Simulation summary

[PBEsol] monoclinic ordered CaIn1.5Ga0.5Te4 (space group Pm), (010) biaxial strain, ε = +2.4%: V/N = 33.4 Å3/atom